Computed values

1. 3C-CSi, Mn incorporated on the Si sublattice (Mn_Si), 3C polytype, charge 0, spin 3/2, about Cs symmetry, nucleus: Si with 4 C at 1.88 to 1.89 Å, 3.09 Å from the atom with the most spin, mean of 2 alike, the higher in isotropic coupling's size of 2 such: HSE06 (remark: the isotropic part lacks core polarization) ²⁹Si isotropic hf coupling (Axx + Ayy + Azz)/3 -11.9 MHz, axial component b of the ²⁹Si hyperfine tensor (A∥ = a + 2b) -0.82 MHz
2. diamond cubic Si, Se-Ge pair (Se_Si–Ge_Si), charge +1, spin 1/2, about C3v symmetry, nucleus: Si with 4 Si at 2.36 Å, 8.13 Å from the atom with the most spin, mean of 6 alike: r2SCAN on HSE06 geometries (remark: probably depends on the cell's size; the isotropic part lacks core polarization) ²⁹Si isotropic hf coupling (Axx + Ayy + Azz)/3 -12.6 MHz, axial component b of the ²⁹Si hyperfine tensor (A∥ = a + 2b) -0.37 MHz
3. β-N4Si3, Nb incorporated on the Si sublattice (Nb_Si), charge 0, spin 1/2, about Cs symmetry, nucleus: Si with 4 N at 1.69 to 1.74 Å, 3.03 Å from the atom with the most spin, mean of 2 alike: PBEsol on HSE06 geometries (remark: the isotropic part lacks core polarization) ²⁹Si isotropic hf coupling (Axx + Ayy + Azz)/3 -42.5 MHz, axial component b of the ²⁹Si hyperfine tensor (A∥ = a + 2b) -2.52 MHz
4. sinoite (N2OSi2), Bi incorporated on the Si sublattice (Bi_Si), charge 0, spin 1/2, about C1 symmetry, nucleus: Si with 1 O at 1.63 Å and 3 N at 1.68 to 1.72 Å, 4.67 Å from the atom with the most spin: DD-PBE0 on HSE06 geometries (remark: the isotropic part lacks core polarization) ²⁹Si isotropic hf coupling (Axx + Ayy + Azz)/3 9.94 MHz, axial component b of the ²⁹Si hyperfine tensor (A∥ = a + 2b) -0.66 MHz
5. hafnon (HfO4Si), Mn incorporated on the Hf sublattice (Mn_Hf), charge -1, spin 2, about C2v symmetry, nucleus: Si with 4 O at 1.63 to 1.64 Å, 3.62 Å from the atom with the most spin, mean of 2 alike: DD-PBE0 on HSE06 geometries (remark: the isotropic part lacks core polarization) ²⁹Si isotropic hf coupling (Axx + Ayy + Azz)/3 -2.16 MHz, axial component b of the ²⁹Si hyperfine tensor (A∥ = a + 2b) -0.42 MHz